DFT results

Crystal	Theory	W_sep [J/m²]	Shortest interfacial contact distance [Å]	ΔΦ (Au relative to CuAu3) [eV]
Fm-3m Au(111) on Pm-3m CuAu3(111)	r2SCAN+rVV10	2.39	2.80	0.200